r2SCAN run on Sn₃Ge₂ [Cm, No. 8], [100]–[010] shear strain: +3.6% finished: density of states N(E) averaged over approximately E_F ± 0.2 eV = 0.400 states/eV per atom, strain energy per atom = 3.413 meV/atom, shearing stress = 1.096 GPa
PBEsol run on InB₄NP₄ [R3m, No. 160], using the GaB₄NP₄ cell parameters finished: density of states N(E) averaged over approximately E_F ± 0.2 eV = 0.250 states/eV per atom
PBEsol+U run on Sc₆MgZnO₂ [Fm-3m, No. 225], +1.6% biaxial strain parallel to (110) finished: density of states N(E) averaged over approximately E_F ± 0.2 eV = 0.512 states/eV per atom
HSE06 run on Ti₃TaRu₃Co [P4mm, No. 99] finished: density of states N(E) averaged over approximately E_F ± 0.2 eV = 0.193 states/eV per atom, spin polarization ratio near the Fermi energy = 4.82 %, maximum atom-resolved spin moment = 1.868 μB
r2SCAN run on TaPt2Al3 [P4/mmm], on the lattice of TaCo2Al3 finished: density of states N(E) averaged over approximately E_F ± 0.2 eV = 0.358 states/eV per atom
rMS-RPBEl run on Ag₅Cu₂ [I4/mmm, No. 139] finished: density of states N(E) averaged over approximately E_F ± 0.2 eV = 0.283 states/eV per atom
PBEsol run on Pd₂CuSn [P4/mmm, No. 123] finished: density of states N(E) averaged over approximately E_F ± 0.2 eV = 0.391 states/eV per atom, Fermi velocity averaged over the Fermi surface = 6.799 10⁵ m/s
r2SCAN+SOC run on YMnRh₂ [P4/mmm, No. 123] finished: density of states N(E) averaged over approximately E_F ± 0.2 eV = 0.364 states/eV per atom, maximum atom-resolved spin moment = 4.078 μB, magnitude of the largest atomic orbital magnetic moment = 0.023 μB
HSE06 run on TiTa4Mo [F-43m] finished: density of states N(E) averaged over approximately E_F ± 0.2 eV = 1.185 states/eV per atom
r2SCAN run on Sr₅CaCd₄ [P4/mmm, No. 123], +2% biaxial strain parallel to (001) finished: density of states N(E) averaged over approximately E_F ± 0.2 eV = 0.816 states/eV per atom, strain energy per atom = 3.383 meV/atom, average in-plane normal stress (+ tensile, − compressive) = 0.834 GPa
TPSS run on Mg₅Pd₄Pt [P4/mmm, No. 123] (remark: doubtful) finished: density of states N(E) averaged over approximately E_F ± 0.2 eV = 0.273 states/eV per atom
MS-B86bl run on W finished: density of states N(E) averaged over approximately E_F ± 0.2 eV = 0.457 states/eV per atom, Fermi velocity averaged over the Fermi surface = 8.371 10⁵ m/s
PBEsol run on Mo₄Ir₂PtAg [Pmm2, No. 25], +0.75% biaxial strain parallel to (001) finished: density of states N(E) averaged over approximately E_F ± 0.2 eV = 0.576 states/eV per atom, strain energy per atom = 2.951 meV/atom, average in-plane normal stress (+ tensile, − compressive) = 4.385 GPa
BLYP run on ScMn₂P₂ [I4/mmm, No. 139] finished: density of states N(E) averaged over approximately E_F ± 0.2 eV = 0.762 states/eV per atom, spin polarization ratio near the Fermi energy = -34.28 %, maximum atom-resolved spin moment = 0.845 μB
HSE06 run on La₂Ni₂SnSiAs₂ [P4mm, No. 99], -0.5% biaxial strain parallel to (001) finished: density of states N(E) averaged over approximately E_F ± 0.2 eV = 0.448 states/eV per atom, strain energy per atom = 0.674 meV/atom, average in-plane normal stress (+ tensile, − compressive) = -0.722 GPa
LDA run on UNiGa [P-62m, No. 189] finished: density of states N(E) averaged over approximately E_F ± 0.2 eV = 1.861 states/eV per atom, spin polarization ratio near the Fermi energy = 69.19 %, maximum atom-resolved spin moment = 1.532 μB